Computed values

Calculations on *RuOF4 → *RuOF3 + *F on CO*-precovered Ru(0001), 7.9 CO* nm⁻² (1.02 nm² of surface per periodic cell) with rev-vdW-DF2 (remark: this method missed its lab check on clean surfaces' barriers) yield an activation energy from the adsorbed reactant of 0.29 eV, a TS energy vs. gas-phase reactant of -3.61 eV and a change in transition-state energy from the clean surface, with both energies relative to the gas of 0.75 eV.
With LC-ωPBE-D3(BJ)/SMD//B3LYP-D4, we obtain for the aqueous cleavage of the Ga-O bond of Ga(OH)2(H2O)-OSi(OH)3 (a cluster model of a silicate of Ga) by H2O2 (keeping its O-O bond) (3 further explicit waters, etchant at 1 mol/L, a path on which the metal first binds the new group) (remark: this method missed its lab check; the metal has fewer neighbors than in many solids, so may react far more easily than its film; the metal may hold too few waters; ωB97M-V's barriers on metals are below measured ones; forms with a further bridge, which can be much lower, were left out) a Δ‡G at 25 °C (greatest increase from the reactants or any preceding local minimum) of 52.7 kJ mol⁻¹ and a log10 of the per-bond transition state theory rate in s⁻¹ at 25 °C in 1 M etchant of 3.6.
Calculations on a freestanding 1.13-nm-thick (11-20)-oriented thin film of MoP (P-6m2, hexagonal) (7-atomic-layer slab, ordered H adsorption on the top side at a coverage of 5.6 × 10¹⁴ atoms/cm²) with PBEsol on rescaled r2SCAN geometries (remark: functionals differ widely on its moments) yield a maximum magnetic moment per atomic site of 0.21 Bohr magnetons, a lowest site magnetic moment (largest moment taken as positive) of 0.00 Bohr magnetons and a summed site magnetic moments Σm_i per 15-atom cell of 0.41 Bohr magnetons.
Calculations on a tantalum-for-aluminum substitution in luzonite Ga0.75Al0.25As (atomically ordered alloy) with DFT-HSE06 yield a d_min(Ta–As), q = +2 of 2.49 Å, a displacement of Ta from the lattice site in charge state +2 of 0.02 Å, a d_min(Ta–As), q = +1 of 2.50 Å, a displacement of Ta from the lattice site in charge state +1 of 0.02 Å, a d_min(Ta–As), q = 0 of 2.52 Å and a displacement of Ta from the lattice site in charge state 0 of 0.01 Å.